* pristine monoclinic HfO2(001), intact adsorbed TaCl5, adsorbate coverage of 0.95 per nm²: r2SCAN on r2SCAN+rVV10 geometries (remark: the surface is metastable, as it has a lower form; at best metastable, as a reacted form is lower) shift of the vacuum level by the adsorbate (relative to the adsorbate-free surface) 0.23 eV
* β-Si3N4 (0001) surface without adsorbates, intact adsorbed SiMe4, adsorbate coverage of 0.67 per nm²: r2SCAN on r2SCAN+rVV10 geometries (remark: the surface is metastable, as it has a lower form; at best metastable, as a reacted form is lower) shift of the vacuum level by the adsorbate (relative to the adsorbate-free surface) -0.99 eV